Simulation summary

1. amorphous multicomponent oxide with In, Ga and Zn cations in a mole ratio of 2:1:2, O atom (bonded to 1 In and 2 Ga; to 2 In and 2 Ga without the defect; 3.63 Å from the defect) at interstitial H (charge -1; as a hydroxyl; nearest metals Zn at 2.5 Å, In at 2.7 Å, In at 2.8 Å, In at 3.0 Å and Zn at 3.1 Å): r2SCAN meta-GGA (remark: not checked against measurements; a learned potential made the glass; metals trap two of the electrons, and in HSE06 such forms are almost never as stable as charge +1; includes a lasting rearrangement of the glass; without the cell's charged background, about 0.2 eV higher per unit of positive charge; with the core hole its sign may differ) O 1s binding energy shift without final-state effects, relative to the O average in the defect-free film -0.21 eV, change in the atom's initial-state O 1s binding energy on introducing the defect -0.39 eV
2. amorphous indium-gallium oxide (1:2 In:Ga), O atom (bonded to 1 In and 2 Ga; 2.60 Å from the defect) at interstitial H (charge -1; as a hydroxyl; nearest metals Ga at 2.5 Å, In at 2.7 Å, Ga at 2.8 Å, Ga at 3.0 Å and In at 3.1 Å): r2SCAN meta-GGA (remark: not checked against measurements; a learned potential made the glass; metals trap two of the electrons, and in HSE06 such forms are almost never as stable as charge +1; without the cell's charged background, about 0.2 eV higher per unit of positive charge; with the core hole its sign may differ) O 1s binding energy shift without final-state effects, relative to the O average in the defect-free film 0.04 eV, change in the atom's initial-state O 1s binding energy on introducing the defect -0.05 eV
3. amorphous InGaZnO4 (cooled at 3 K/ps), O atom (bonded to 1 In, 1 Ga and 1 Zn; 2.24 Å from the defect) at an O vacancy (charge +2; the missing O was bonded to 1 In, 1 Ga and 1 Zn; nearest metals In at 2.1 Å, Ga at 2.4 Å, Zn at 2.7 Å, Ga at 3.6 Å and Ga at 3.7 Å): r2SCAN meta-GGA (remark: not checked against measurements; a learned potential made the glass; includes a lasting rearrangement of the glass; without the cell's charged background, about 0.2 eV higher per unit of positive charge; with the core hole its sign may differ) O 1s binding energy shift without final-state effects, relative to the O average in the defect-free film 0.15 eV, change in the atom's initial-state O 1s binding energy on introducing the defect 0.64 eV
4. amorphous multicomponent oxide with In, Ga and Zn cations in a mole ratio of 1:1:4, O atom (bonded to 1 In, 1 Ga and 2 Zn; 2.81 Å from the defect) at an O vacancy holding one H (charge +1; as H on metal; the missing O was bonded to 1 Ga and 2 Zn; nearest metals Ga at 1.8 Å, Zn at 2.1 Å, Zn at 2.8 Å, Zn at 3.2 Å and Zn at 3.3 Å): r2SCAN meta-GGA (remark: not checked against measurements; a learned potential made the glass; without the cell's charged background, about 0.2 eV higher per unit of positive charge; with the core hole its sign may differ) O 1s binding energy shift without final-state effects, relative to the O average in the defect-free film 0.55 eV, change in the atom's initial-state O 1s binding energy on introducing the defect 0.15 eV
5. amorphous gallium-zinc oxide (5:1 Ga:Zn), O atom (bonded to 3 Ga; 2.38 Å from the defect) at interstitial H (charge +1; as a hydroxyl; nearest metals Ga at 2.4 Å, Ga at 2.4 Å, Ga at 2.5 Å, Ga at 2.9 Å and Zn at 3.1 Å): r2SCAN meta-GGA (remark: not checked against measurements; a learned potential made the glass; without the cell's charged background, about 0.2 eV higher per unit of positive charge; with the core hole its sign may differ) O 1s binding energy shift without final-state effects, relative to the O average in the defect-free film 0.50 eV, change in the atom's initial-state O 1s binding energy on introducing the defect 0.20 eV
6. amorphous indium-gallium oxide (1:1 In:Ga), O atom (neighbours Ga at 1.88 Å (which has 4 O), Ga at 1.91 Å (4 O), In at 2.18 Å (5 O), In at 2.26 Å (5 O)), pristine, quenched model 8: r2SCAN meta-GGA (remark: not checked against measurements; a learned potential made the glass) O 1s binding energy shift without final-state effects, relative to the O average in the defect-free film 0.84 eV
7. amorphous indium-zinc oxide (1:5 In:Zn), O atom (bonded to 4 Zn; 2.76 Å from the defect) at an O vacancy holding one H (charge -1; as H on metal; the missing O was bonded to 2 In and 2 Zn; nearest metals Zn at 1.8 Å, Zn at 2.0 Å, In at 2.3 Å, In at 2.7 Å and Zn at 3.4 Å): r2SCAN meta-GGA (remark: not checked against measurements; a learned potential made the glass; it may ionize in a larger cell; metals trap two of the electrons, and in HSE06 such forms are almost never as stable as charge +1; without the cell's charged background, about 0.2 eV higher per unit of positive charge; with the core hole its sign may differ) O 1s binding energy shift without final-state effects, relative to the O average in the defect-free film -0.35 eV, change in the atom's initial-state O 1s binding energy on introducing the defect -0.01 eV
8. amorphous multicomponent oxide with In, Ga and Zn cations in a mole ratio of 1:2:1, O atom (neighbours Ga at 1.83 Å (which has 4 O), Ga at 1.86 Å (4 O), In at 2.14 Å (6 O)), pristine, quenched model 6: r2SCAN meta-GGA (remark: not checked against measurements; a learned potential made the glass) O 1s binding energy shift without final-state effects, relative to the O average in the defect-free film -0.26 eV
9. amorphous multicomponent oxide with In, Ga and Zn cations in a mole ratio of 1:4:1, O atom (bonded to 1 In, 2 Ga and 1 Zn; 2.96 Å from the defect) at an O vacancy holding one H (charge -1; as H on metal; the missing O was bonded to 3 Ga; nearest metals Ga at 1.7 Å, Ga at 1.7 Å, Ga at 1.7 Å, Ga at 3.5 Å and Ga at 3.7 Å): r2SCAN meta-GGA (remark: not checked against measurements; a learned potential made the glass; metals trap two of the electrons, and in HSE06 such forms are almost never as stable as charge +1; without the cell's charged background, about 0.2 eV higher per unit of positive charge; with the core hole its sign may differ) O 1s binding energy shift without final-state effects, relative to the O average in the defect-free film -0.36 eV, change in the atom's initial-state O 1s binding energy on introducing the defect -0.33 eV
10. amorphous indium-zinc oxide (2:1 In:Zn), O atom (bonded to 2 In and 2 Zn; 3.44 Å from the defect) at an O vacancy (charge +2; the missing O was bonded to 3 In; nearest metals In at 2.0 Å, In at 2.5 Å, In at 3.4 Å, In at 3.5 Å and In at 3.7 Å): r2SCAN meta-GGA (remark: not checked against measurements; a learned potential made the glass; without the cell's charged background, about 0.2 eV higher per unit of positive charge; with the core hole its sign may differ) O 1s binding energy shift without final-state effects, relative to the O average in the defect-free film 0.45 eV, change in the atom's initial-state O 1s binding energy on introducing the defect 0.09 eV
11. amorphous multicomponent oxide with In, Ga and Zn cations in a mole ratio of 10:1:1, O atom (bonded to 3 In; 3.73 Å from the defect) at an O vacancy (charge +2; the missing O was bonded to 3 In and 1 Ga; nearest metals Ga at 2.0 Å, In at 2.3 Å, In at 2.4 Å, In at 2.9 Å and In at 3.5 Å): r2SCAN meta-GGA (remark: not checked against measurements; a learned potential made the glass; includes a lasting rearrangement of the glass; without the cell's charged background, about 0.2 eV higher per unit of positive charge; with the core hole its sign may differ) O 1s binding energy shift without final-state effects, relative to the O average in the defect-free film -1.15 eV, change in the atom's initial-state O 1s binding energy on introducing the defect -0.17 eV
12. amorphous multicomponent oxide with In, Ga and Zn cations in a mole ratio of 2:1:3, O atom (bonded to 2 In and 1 Ga; 2.79 Å from the defect) at interstitial H (charge +1; as a hydroxyl; nearest metals Zn at 2.4 Å, Ga at 2.4 Å, In at 2.4 Å, Zn at 2.6 Å and In at 2.7 Å): r2SCAN meta-GGA (remark: not checked against measurements; a learned potential made the glass; includes a lasting rearrangement of the glass; without the cell's charged background, about 0.2 eV higher per unit of positive charge; with the core hole its sign may differ) O 1s binding energy shift without final-state effects, relative to the O average in the defect-free film -0.26 eV, change in the atom's initial-state O 1s binding energy on introducing the defect 0.12 eV